[GGA-PBEsol] tantalum(V) oxide (Pmmn, No. 59), +2.4% (001) biaxial strain: first-shell Ta bond distance (max.) = 2.249 Å, strain component in the direction normal to (001) = -0.282 %
[GGA-PBEsol] TiTa (Cmmm, No. 65): first-shell Ta bond distance (max.) = 2.806 Å
[r²SCAN] TaNb₂C₃ (Immm, No. 71), under uniaxial strain of -1.5% in the [001] direction: first-shell Ta bond distance (max.) = 2.243 Å, average Poisson strain = 0.357 %
[r²SCAN] TiTa2NbC4 (Cmmm): first-shell Ta bond distance (max.) = 2.221 Å
[GGA-PBEsol] LaScTa₂O₈ (Cm, No. 8), under uniaxial strain of -1% in the [100] direction: first-shell Ta bond distance (max.) = 2.142 Å, average Poisson strain = 0.184 %
[GGA-PBEsol] InTaN₂O (C2/m, No. 12), under an applied pressure of 3 GPa: first-shell Ta bond distance (max.) = 2.085 Å, volumetric strain = -1.512 %
[GGA-PBEsol] ScTaO4 (Cmmm), -3% biaxial strain in the (100) plane: first-shell Ta bond distance (max.) = 1.975 Å, strain component in the direction normal to (100) = 1.115 %
[GGA-PBE] Ta₆O₁₃ (C2/m, No. 12), +2.4% (001) biaxial strain: first-shell Ta bond distance (max.) = 2.186 Å, strain component in the direction normal to (001) = -1.161 %
[GGA-PBEsol] TiTaNbRu3 (Pmm2): first-shell Ta bond distance (max.) = 3.264 Å
[r²SCAN] TaNbN₂ (Pmma, No. 51), under uniaxial strain of +1% in the [010] direction: first-shell Ta bond distance (max.) = 2.220 Å, average Poisson strain = -0.251 %
[GGA-PBEsol] Ta₃VO₁₀ (Pm, No. 6), +1.6% (001) biaxial strain: first-shell Ta bond distance (max.) = 2.211 Å, strain component in the direction normal to (001) = -1.323 %
[GGA-PBE] AgLiTa₂O₆ (Cmmm, No. 65), under an applied pressure of 2 GPa: first-shell Ta bond distance (max.) = 2.001 Å, volumetric strain = -1.257 %
[GGA-PBEsol] TaNbO₅ (Pm, No. 6), +3% (001) biaxial strain: first-shell Ta bond distance (max.) = 2.124 Å, strain component in the direction normal to (001) = -1.780 %
[r²SCAN] HfTi₂TaSi₈ (Pm, No. 6), under an applied pressure of 2 GPa: first-shell Ta bond distance (max.) = 2.809 Å, volumetric strain = -1.400 %
[GGA-PBE] ScSr₂TaO₆ (Pmm2, No. 25), under uniaxial strain of +1.5% in the [100] direction (remark: doubtful): first-shell Ta bond distance (max.) = 2.069 Å
[r²SCAN] TiTaC2 (Pmmn), +2.4% uniaxial strain along [100]: first-shell Ta bond distance (max.) = 2.246 Å, average Poisson strain = -0.468 %
[r²SCAN] TaNbW₂C₂N₂ (Pmm2, No. 25), +4.5% (001) biaxial strain: first-shell Ta bond distance (max.) = 2.295 Å, strain component in the direction normal to (001) = -2.118 %
[PBE+D3(BJ)] InTaCl8 (P2), +0.75% biaxial strain in the (010) plane: first-shell Ta bond distance (max.) = 2.577 Å, strain component in the direction normal to (010) = -0.691 %
[GGA-PBE] Ta₂NbN₃ (Cm, No. 8), -2.4% (001) biaxial strain: first-shell Ta bond distance (max.) = 2.269 Å, strain component in the direction normal to (001) = 1.469 %
[r²SCAN] TaNb₂VO₁₀ (Pm, No. 6), under an applied pressure of 6 GPa: first-shell Ta bond distance (max.) = 2.163 Å, volumetric strain = -8.927 %
[GGA-PBE] Ta₃W₄Ag (Pm, No. 6), under an applied pressure of 5 GPa: first-shell Ta bond distance (max.) = 3.243 Å, volumetric strain = -2.059 %
[GGA-PBE] TaNbSe5 (Cm), -3% uniaxial strain along [001]: first-shell Ta bond distance (max.) = 2.591 Å, average Poisson strain = 0.073 %
[r²SCAN] Ti₄Ta₃VC₈ (C2/m, No. 12), under uniaxial strain of +1.2% in the [001] direction: first-shell Ta bond distance (max.) = 2.210 Å, average Poisson strain = -0.246 %
[GGA-PBEsol] TiTaNbN₃ (Pmm2, No. 25), under uniaxial strain of -1% in the [001] direction: first-shell Ta bond distance (max.) = 2.195 Å, average Poisson strain = 0.242 %
[PBE+D3(BJ)] TaPtSe₄ (P2/m, No. 10), under an applied pressure of 2 GPa: first-shell Ta bond distance (max.) = 2.597 Å, volumetric strain = -4.317 %
[r²SCAN] V₂HfTa₂C₅ (Immm, No. 71), -1.6% (010) biaxial strain: first-shell Ta bond distance (max.) = 2.227 Å, strain component in the direction normal to (010) = 0.626 %
[GGA-PBEsol] Ti₂V₄TaNbSi₈ (Amm2, No. 38), under uniaxial strain of -0.8% in the [100] direction: first-shell Ta bond distance (max.) = 3.040 Å, average Poisson strain = 0.347 %
[PBE+D3(BJ)] Hf₂TaS₅Se (Cm, No. 8), -1.5% (001) biaxial strain: first-shell Ta bond distance (max.) = 2.590 Å, strain component in the direction normal to (001) = 0.576 %
[GGA-PBEsol] Ta₃NbO₁₀ (Pm, No. 6), +1% (001) biaxial strain: first-shell Ta bond distance (max.) = 2.185 Å, strain component in the direction normal to (001) = -0.852 %
[r2SCAN+D3(BJ)] TaWMo₂S₈ (Imm2, No. 44), +2.4% (010) biaxial strain: first-shell Ta bond distance (max.) = 2.470 Å, strain component in the direction normal to (010) = -0.690 %